{"formula": "amorphous HfO2 with 6.7 F per nm²", "case": "reaction Hf* + F* + CH4(g) → Hf(CH3)* + HF(g) at a top Hf atom (originally bonded to 5 F and 1 O), 1.19 nm² cell", "xc": "r2SCAN+rVV10", "remark": "not checked against measurements; one patch of a glass that a learned potential made; the surface is metastable, as it has a lower form", "reaction energy ΔE for taking up the ligand [eV]": 2.35}